## In2Sb2Ga2Te9 (C2/m)
SOGGA results
density of states within about 0.4 eV of the Fermi energy: 0.329 states/eV per atom

## Cs3K2LiBi2 (R-3m)
TPSS results
ΔEf: -0.4 eV atom⁻¹

## titanium oxide Ti4O5 (#87), C_O (5-fold site), 5% C
r2SCAN results
unit-cell edge length a: 6.609 Å
cell parameter along the c axis: 4.142 Å
average nearest-neighbor distance at the 5-coordinate dopant site: 2.035 Å
per-atom volume change ΔV/V0: 0.369 %

## niobium molybdenum silicide NbMoSi (#62), neutral Va_Si, 24-atom cell
r²SCAN+SOC results
density of states within about 0.4 eV of the Fermi energy: 0.627 states/eV per atom

## nickel hafnium germanide Ni2HfGe2 (#129), (100)-oriented surface, 5.6 Å film
r²SCAN+rVV10 results
surface energy per unit area: 2.0 J/m²

## Hf2Zr2C3O (R-3m)
BEEF-vdW results
density of states within about 0.4 eV of the Fermi energy: 0.294 states/eV per atom

## intermetallic ZrPdHg2 (#123)
mBEEF results
density of states within about 0.4 eV of the Fermi energy: 0.819 states/eV per atom

## W2NiB2 (Immm), S substituting for B, 1 in 14
PET-MAD-S 1.6 (machine-learned potential) results
substitution energy E_sub: 3.3 eV

## intermetallic TaMo, slab model of the (001) surface, about 11 Å thick ({110} on the underlying cubic axes), with Nb for the outermost Ta
r2SCAN results
work function Φ: 4.7 eV

## intermetallic LaAu (#62)
PBEsol results
ΔEf: -0.8 eV atom⁻¹

## Zr4Al (I4/m), (110) surface, 14.9 Å film
r2SCAN results
mean NN distance: 3.016 Å
z_max − z_min of the slab's atomic positions: 13.63 Å
shortest interatomic distance: 2.951 Å

## S6Sb3Sc (#11), Cl_S (site 4 of 6), 1 in 24
HSE06+D3(BJ) results
computed width of the largest electronic gap close to EF: 1.152 eV
computed HOMO-LUMO energy gap ΔEHL: 0.000 eV

## intermetallic CoNiCu3, slab model of the (11-20) surface, about 7 Å thick
HSE06 results
net spin moment: 0.6 μB per atom

## ordered Ga0.625Al0.375Sb (#35), Se_Sb (next to 3 Al and 1 Ga), 1 in 16
vdW-DF-C09 results
remark: doubtful: it includes the strain energy of another functional's geometry
substitution energy E_sub: -0.3 eV

## fluorite-type iron disilicide (110), 7.6 Å film
LDA results
density of states within about 0.2 eV of the Fermi energy: 0.699 states/eV per atom

## MoS2Te2W (#164), neutral Te_i, 48-atom cell
HSE06 results
computed HOMO-LUMO energy gap ΔEHL: 0.000 eV

## CuAg3Hg2Si2Se4Te4 (C2)
PBEsol results
median optical transition energy: 2.898 eV
E_mix (ref. Cu2HgSiSe2Te2 and Ag2HgSiSe2Te2, both Aem2): -6.012 meV/atom

## manganese cobalt germanide Mn2Co3Ge (#164), Al_Ge, 1 in 6
PBEsol+DMFT results
largest long-lived d-shell local moment in the paramagnetic state: 3.325 Bohr magnetons
largest unscreened (instantaneous) d-shell local moment: 3.530 Bohr magnetons

## AlCuMg3PtY3 (#143)
r²SCAN+rVV10 results
density of states within about 0.4 eV of the Fermi energy: 0.658 states/eV per atom

## CdGa4Bi4S (R3m), (010) surface, 6.6 Å film
r²SCAN+D4 results
surface energy per unit area: 0.5 J/m²

## cadmium zinc sulfide Cd5ZnS6 (#157), Br_S (site 1 of 3), 1 in 18
SevenNet-0 (machine-learned potential) results
substitution energy E_sub: -0.2 eV

## tetragonal Ge3Ru2, Ag_Ru (site 1 of 3), 1 in 16
PBEsol results
substitution energy E_sub: 3.2 eV

## lanthanum silver oxide LaAgO (#129), Au_Ag, 1 in 8
r2SCAN results
unit-cell edge length a: 4.046 Å
cell parameter along the c axis: 7.783 Å
average nearest-neighbor distance at the 5-coordinate dopant site: 3.111 Å
per-atom volume change ΔV/V0: -0.656 %

## intermetallic SrMgPd2Ga (#119), neutral Pd_Ga, 25-atom cell, from the pure elements
PBEsol results
defect formation energy: 0.4 eV